First-principles data

Within r2SCAN+rVV10, amorphous Ge26Si5Se69 (remark: a learned potential made the glass; this method failed its lab check; its conductivities tend to be low) is found to have a Allen-Feldman thermal conductivity at 300 K of 0.141 W/(m K) and a thermal diffusivity at 300 K of 0.113 mm²/s.
amorphous Si56Al32Zr12 oxide was studied in r2SCAN+rVV10 (remark: a learned potential made the glass; this method failed its lab check; its conductivities tend to be low), where its Allen-Feldman thermal conductivity at 300 K equals 0.891 W/(m K) and its thermal diffusivity at 300 K equals 0.467 mm²/s.